Computed values

DFT (PBEsol) gives CoAg (P4/mmm) (on the lattice of CoPt) a calculated electronic band gap of 0.00 eV.
r2SCANh predicts that wurtzite CuCl (P6₃mc, No. 186) (+1.6% [11̄00] uniaxial strain) has a calculated electronic band gap of 1.86 eV. When unstrained CuCl (γ, cubic) is measured, the band gap is 3.4 eV (direct, at low temperature).
LAK predicts that GeSi3O8 (P3) (-1.6% uniaxial strain along [0001]) has a calculated electronic band gap of 5.18 eV.
LAK gives NbW₂ (Fmmm, No. 69) ((001)-plane biaxial strain: +2.4%) a calculated electronic band gap of 0.00 eV.